DFT results

AlHg4InSi2Sr2 (C2) by HSE12 => volume 24.0 Å³/atom
As2NbSi2Zr (P4mm), at the lattice parameters of TiNbSi2As2 by GGA-PBEsol => density of states within about 0.2 eV of the Fermi level 0.265 states/eV per atom, Drude plasma energy (mean over directions) 3.822 eV, Drude plasma energy (in the basal plane) 4.365 eV, Drude plasma energy (along c) 2.390 eV, resistivity times mean free path, ρλ (mean over directions) 20.02 10⁻¹⁶ Ω m², resistivity times mean free path, ρλ (in the basal plane) 15.75 10⁻¹⁶ Ω m²
ScGe (Cmcm), +3% shear strain between [001] and [100] by HSE => theoretical band gap 0.00 eV
Cs2F6GaRb (Fm-3m) by r²SCAN => lowest optical phonon at the zone centre (negative if imaginary) 45.26 cm⁻¹, mean electronic relative permittivity 2.213, long-wavelength refractive index (mean over directions) 1.488, birefringence (extraordinary less ordinary index) 0.000
Cs2IrO6Rb (Fm-3m) by HSE => theoretical smallest direct gap 1.530 eV
ZnCuGaAl (Cmme) by r²SCAN => phonon-limited resistivity at 300 K 6.9 μΩ cm
CdZn3S3Te (Cm), +3% uniaxial strain along [100], other dimensions held by revPBE0 => theoretical smallest direct gap 1.760 eV, energy relative to the unstrained cell 6.217 meV/atom, uniaxial stress, positive in tension 2.723 GPa
beta1-AlCu3, uniaxial [111] strain of -1.5% by EAM (force field) (remark: without LO-TO splitting) => top optical phonon 432 cm-1